the monoclinic CaGa4O7(110)/rhombohedral Ge4As2Te7(0001) heterointerface was studied in r2SCAN+rVV10 with HSE06 band edges, where its VBM of the film relative to the substrate equals -2.73 eV and its CBM of the film relative to the substrate equals 1.59 eV. the monoclinic ZrSe3(001)/cubic SiGe(110) heterointerface was studied in r2SCAN+rVV10 with HSE06 band edges, where its VBM of the film relative to the substrate equals -0.419 eV and its CBM of the film relative to the substrate equals -0.480 eV. the trigonal La2O2S(0001)/rhombohedral Al2O3(0001) heterointerface was studied in r2SCAN+rVV10 with HSE06 band edges, where its VBM of the film relative to the substrate equals 1.21 eV and its CBM of the film relative to the substrate equals -2.91 eV. Within r2SCAN+rVV10 with HSE06 band edges, the monoclinic Nb2O5(001)/orthorhombic Ag2GeS3(100) heterointerface is found to have a VBM of the film relative to the substrate of -2.67 eV and a CBM of the film relative to the substrate of -0.187 eV.